Calculated properties

In2Al5As4Bi3 (R3m); LDA; ΔE_f -0.17 eV/atom
In2GaSb3 (I-4m2); PET-OMat-S (machine-learned potential); ΔE_f -0.11 eV/atom
CaCu2SiS4 (I-42m); SevenNet-0 (machine-learned potential); ΔE_f -0.86 eV/atom
Ca2Au4ZnGaIn2 (C222); r2SCAN; ΔE_f -0.55 eV/atom
Cd2BaP2 (I4/mmm); PBEsol; ΔE_f -0.54 eV/atom
Y3PtZn2 (P4/mmm); r2SCAN+D3(BJ)-ATM; ΔE_f -0.72 eV/atom
Ti4AsSbBi2 (P2/m); r2SCAN; ΔE_f -0.41 eV/atom
VNbSiGe (Pmm2); PET-MAD-S 1.6 (machine-learned potential); ΔE_f -0.22 eV/atom
Zr4CoPd (P4/mmm); HSE06; ΔE_f -0.44 eV/atom
CoRhF6 (R-3); r2SCAN; ΔE_f -1.98 eV/atom
BaIn2Se2Te2 (Cccm); PET-MAD-S 1.6 (machine-learned potential); ΔE_f -1.11 eV/atom
In3Ga3SSe5 (Cm); r2SCAN (remark: doubtful: it includes the strain energy of another functional's geometry); ΔE_f -0.67 eV/atom
HfVSe2Te2 (P-6m2); HSE06 (remark: doubtful: it includes the strain energy of another functional's geometry); ΔE_f -0.73 eV/atom
TiPd7 (Fm-3m); HSE06; ΔE_f -0.41 eV/atom
MgGa3O (Pm-3m); RPA@r2SCAN; ΔE_f -0.16 eV/atom
Cd2Hg2S3Se (Amm2); LDA (remark: doubtful: it includes the strain energy of another functional's geometry); ΔE_f -0.44 eV/atom
AlBPSb (P3m1); PBEsol; ΔE_f -0.06 eV/atom
Ti3Rh (Fm-3m); PBEsol (remark: not the ground state); ΔE_f -0.37 eV/atom
MgNi3Ag2 (P-3m1); HSE06; ΔE_f 0.17 eV/atom
BaSrSn2Se4 (P2/m); PET-OMat-S (machine-learned potential); ΔE_f -1.19 eV/atom
MgIn2SiO6 (R3); PBEsol; ΔE_f -2.18 eV/atom
RbMgRhH6 (F-43m); MACE-MPA-0 (machine-learned potential); ΔE_f -0.17 eV/atom
LaYO2H2 (P-4m2), 1 + 1 superlattice; HSE06; ΔE_f -2.34 eV/atom
WPdSi2 (P4/mmm); SG4; ΔE_f -0.28 eV/atom
CuAg2Pd (I4/mmm); r2SCAN; ΔE_f -0.01 eV/atom
VTi3C2N2 (P4/mmm); r2SCAN; ΔE_f -1.38 eV/atom
Hf2Mo (P-3m1); HSE06; ΔE_f 0.11 eV/atom
K3NaN4Cl2 (Cm); BEEF-vdW (remark: doubtful: it includes the strain energy of another functional's geometry); ΔE_f -0.88 eV/atom
VMoN (P4/nmm); SG4; ΔE_f -0.74 eV/atom
La3LuS4F4 (Imm2); r2SCAN+D4 (remark: doubtful: it includes the strain energy of another functional's geometry); ΔE_f -3.41 eV/atom
MgZn4HgSe4Te2 (Cm); r2SCAN; ΔE_f -0.75 eV/atom
In2Ga5As7 (R3m); MACE-MPA-0+D3(BJ) (machine-learned potential); ΔE_f -0.25 eV/atom